According to r²SCAN, Hf2LaN3 (space group No. 164) has a states at the Fermi level of 0.23 per eV per atom. According to r²SCAN, Sn4Fe (space group No. 123) has a resistivity times mean free path along worst axis of 21.0 ×10⁻¹⁶ Ω m².